DFT results

The ligand transfer F* + TiCl4 → Cl* + TiFCl3, which hands Cl to a top Y atom (originally bonded to 8 F) on YF3(010) slab (1.66 nm² surface cell) was studied in r2SCAN+rVV10 (remark: the saddle may be that of another motion), where its zero-point correction to the activation barrier (from the adsorbed state) equals -0.01 eV and its zero-point correction to the transition-state energy (relative to the separated reactants) equals 0.02 eV.
Within HSE06 on r2SCAN+rVV10 geometries, antipolar o-ZrO2 (Pbca) with 6.25% of cation sites occupied by La and 6.25% by Ta (polar-phase (001) in-plane lattice, ε_∥ = +2%, this phase in its lowest-energy epitaxial orientation, single quasirandom Zr28La2Ta2O64 supercell) (remark: not checked against measurements) is found to have an energy relative to the polar Pca21 film of -2.3 meV per formula unit.
O_i near the SiO2/Si(001) interface in model 2 (2.4 Å into the Si from interface 1, bonded to 2 Si at charge 0) was studied in TASK (remark: one site in one model; shallow levels aren't counted), where its stable charge across the gap of Si equals 0.00 e.
A surface Zn atom (bonded to O and 2 F, and to 2 F of the adsorbate; 2.6 Å below the adsorbate-free surface's top heavy atom) beside intact adsorbed MoF6 on fluorinated wurtzite ZnO(10-10), with 11.9 F per nm² (coverage 0.75 per nm²) was studied in PBEsol ΔSCF on r2SCAN+rVV10 geometries (remark: its lab check passed, but had no case like this; the surface is metastable, as it has a lower form; partly dissociated, with a bond stretched by over 18%; at best metastable, as a reacted form is lower; a bond of the surface opens), where its core-level Zn 2p3/2 binding-energy shift (relative to the substrate's own line) equals 1.02 eV.
A Zn atom (bonded to 4 O; 4.00 Å from the defect) at interstitial H (charge -1; as H on metal; nearest metals Zn at 1.6 Å, Zn at 1.7 Å, In at 2.9 Å, In at 2.9 Å and Zn at 3.0 Å) in a-In–Ga–Zn–O with cation ratio In:Ga:Zn = 1:1:4 was studied in DFT-r2SCAN (remark: not checked against measurements; a learned potential made the glass; usually not the lowest form at this charge; without the cell's charged background, about 0.2 eV higher per unit of positive charge; with the core hole its sign may differ), where its initial-state Zn 1s binding-energy shift (relative to its element's mean in the defect-free film) equals -0.11 eV and its initial-state Zn 1s binding-energy shift (relative to the same atom without the defect) equals -0.11 eV.
Within ωB97M-V/C-PCM//B3LYP-D4, H3PO4-induced scission of the Si–O linkage of Si(OH)3-OH in the aqueous phase (explicit solvation by 4 further H2O, 1 mol dm⁻³ etchant, by an associative mechanism) (remark: this method missed its lab check) is found to have a Gibbs energy of the third transition state relative to the separated reactants (Si-O breaks, 25 °C) of 42.0 kJ/mol and a Gibbs energy of the product complex relative to the separated reactants (25 °C) of 9.8 kJ/mol.
Within r2SCAN on r2SCAN+rVV10 geometries, the reaction Si-O + NH3 → Si-NH2 + H-O of one molecule with one Si-O bond in amorphous Hf2Si2O5N2 (at one 1.61 Å bond picked for a low product, with the attacked Si bonded to 3 O and 1 N, and the leaving O to 1 Si and 1 Hf at an angle of 97° to the bond) (remark: barely checked against measurements; a learned potential made the glass; probably about 0.2 eV too low, to judge by coupled cluster on molecules; the search is unsure in glasses with a metal; the highest of 2 saddles) is found to have a transition-state energy (relative to the free gas and the empty glass) of 1.49 eV.
Within DFT-PBEsol, a-Ir45Ta30N25 (melted and then quenched) (remark: a learned potential made the glass) is found to have a density of 17.1 g/cm³.
tetragonal (P42/nmc) HfO2 with Al on 12.5% of the cation sites, Si on 6.25% of the cation sites and compensating vacancies on 3.12% of the O sites (stress-free, one quasi-random Hf26Al4Si2O62 cell) was studied in DFT-PBEsol (remark: the same calculation in r2SCAN+rVV10 missed its lab check; the tetragonal cell is distorted, and is tetragonal only on average), where its energy relative to the polar Pca21 phase equals -76.3 meV per formula unit.
the reaction tmeda* → CH3N(CH2)CH2CH2N(CH3)CH3* + H* on Al-terminated NiAl(100) (tmeda: tetramethylethylenediamine) was studied in RPBE//rev-vdW-DF2, where its activation barrier from the adsorbed reactant equals 1.35 eV and its energy of the transition state relative to the gas-phase reactant equals 1.18 eV.
Within DFT-r2SCAN, a free-standing 0.47 nm diameter [110] nanowire of Al3Ti (titanium trialuminide) (I4/mmm, #139) (tI8 D0₂₂ lattice, 6 atoms per period, as Al4Ti2, at 300 K, current parallel to the wire) (remark: not checked against measurements; partly reconstructed from the ideal cut; magnetic here, unlike the bulk, perhaps spuriously; another spin state competes) is found to have a ballistic conductance (Fermi level shifted by -0.2 eV) of 1.20 G₀, a ballistic conductance (Fermi level shifted by -0.1 eV) of 0.0873 G₀, a ballistic conductance (Fermi level shifted by +0.1 eV) of 0.0871 G₀ and a ballistic conductance (Fermi level shifted by +0.2 eV) of 0.770 G₀.
The removal of one surface atom as SiF4(g) on restructured a-SiO2 with F after adsorption of 4.1 HF molecules per nm² (1.45 nm² surface cell) was studied in RPBE//r2SCAN+rVV10 (remark: not checked against measurements; a rebuilt layer, which a real surface needn't reach; an upper bound; one patch of a glass that a learned potential made), where its removal energy (at the easiest site found, with any ligands taken from the surface) equals 1.19 eV.